DFT results

Compound & Symmetry & System & Method & Result \\
\hline
Mg3BN3 & P4/mmm & external pressure of 10 GPa & PET-OMAD-S (machine-learned potential) & compression modulus 162 GPa \\
YLaPdCu & F-43m & - & optB88-vdW & calculated band gap Eg 0.00 eV \\